DFT results

DFT-PBEsol gives EuIr2Ge2 in I4/mmm a heat of formation of -0.74 eV atom⁻¹.
DFT (LDA) gives MgCN2 (magnesium cyanamide) in R-3m (+0.75% [11-20]/[1-100] shear strain) a direction-averaged optical dielectric constant of 3.363 and a long-wavelength refractive index n_∞ averaged over polarisation directions of 1.834.
LAK gives YFrS2 in P6_3/mmc an effective mass of electrons of 0.49 m0.
SCAN+rVV10 gives Pd3Cd2 in I4/mmm an atomic volume of 16.2 Å³ per atom.
DFT-r2SCAN predicts that ordered Ga0.75Al0.25P0.25As0.75 in P3m1 has a calculated band gap of 1.29 eV.
SevenNet-l3i5 (machine-learned potential) gives AuLaAs in P6_3/mmc (at the lattice parameters of LaPdAs) a min. optical phonon freq. at Γ (imag. as negative) of -43.98 cm⁻¹.
DFT-r2SCAN predicts that ZrTi2RuN4 in R3m has a heat of formation of -1.32 eV atom⁻¹.
AK13 gives AlCdIrTi in F-43m (remark: doubtful) a direction-averaged optical dielectric constant of 26.45 and a long-wavelength refractive index n_∞ averaged over polarisation directions of 5.143.
rVV10 predicts that CuAu-ordered CuAlSe2 in P-4m2 (+1.6% uniaxial strain along [110], other dimensions held) (remark: without LO-TO splitting) has a highest phonon wavenumber at q = 0 (without LO–TO splitting) of 349 cm⁻¹.
DFT-PBEsol predicts that NaSbS2 (sodium antimony disulfide) in C2/c has a heat of formation of -0.70 eV atom⁻¹.
DFT-r2SCAN predicts that Zr3GeO8 in P-43m has a heat of formation of -3.28 eV atom⁻¹.
Stillinger-Weber (force field) predicts that ordered Cd0.6Zn0.4Se0.4Te0.6 in Imm2 ((010)-plane biaxial strain: +2%) has a min. optical phonon freq. at Γ (imag. as negative) of 44.32 cm⁻¹.